Calculated properties

r2SCAN run on PbLu2O2 [I4/mmm, tetragonal], (101) face finished: work function = 2.6 eV
r2SCAN run on m-Ni4B3, (11-1) face, NSP calculation finished: work function = 4.8 eV
r2SCAN run on GdZnGa [P63/mmc, hexagonal], (10-12) face finished: work function = 3.6 eV
r²SCAN+rVV10 run on NaSn3Te4 [Cmmm, orthorhombic], (130) face finished: work function = 4.2 eV
r2SCAN run on Hf4N3 [C2/m, monoclinic], (101) face finished: work function = 3.1 eV
r2SCAN run on NbGaSi [Cmcm, orthorhombic], (010) face finished: work function = 4.3 eV
r2SCAN run on Pd8Au3 [C2/m, monoclinic], (010) face finished: work function = 5.2 eV
r2SCAN run on Zr2TcRu [Fm-3m, cubic], (111) face finished: work function = 3.8 eV
r2SCAN run on CaCu2Sn2 [P4/nmm], (112) surface finished: work function = 4.1 eV
r2SCAN run on Hf4VN4 [I4/m, tetragonal], (100) face finished: work function = 2.6 eV
r2SCAN run on Pr2MgIr2 [Immm, orthorhombic], (112) face finished: work function = 3.2 eV
r2SCAN run on Y2AlH2 [I4/mmm, tetragonal], (102) face finished: work function = 3.5 eV
r2SCAN run on Tl2PbBi [P4/mmm, tetragonal], (102) face finished: work function = 3.8 eV
r2SCAN run on Mn2Pd7Au3 [Fmmm], (001) surface finished: work function = 5.0 eV
r2SCAN run on Ti5VC4 [C2/m, monoclinic], (001) face finished: work function = 3.3 eV
r2SCAN run on V2Mo2C3 [C2/m, monoclinic], (201) face finished: work function = 4.0 eV
r²SCAN+rVV10 run on CaBe2Ge2-type LaPt2Ge2, (112) face finished: work function = 4.0 eV
r2SCAN run on Sr3Si4 [Immm, orthorhombic], (001) face finished: work function = 1.9 eV
r2SCAN run on MnRh5Zn6 [Immm, orthorhombic], (011) face finished: work function = 4.0 eV
PBEsol run on TiW2Re [Immm, orthorhombic], (015) face finished: work function = 4.2 eV
r2SCAN run on GdPdCu4 [F-43m, cubic], (110) face finished: work function = 3.9 eV
r2SCAN run on Rh3SnB [Pm-3m, cubic], (110) face finished: work function = 4.1 eV
r2SCAN run on Ta4SiC2 [P63/mmc, hexagonal], (20-21) face finished: work function = 4.0 eV
r²SCAN+rVV10 run on Sm2Cd3Sn3 [Pmmm, orthorhombic], (112) face finished: work function = 4.0 eV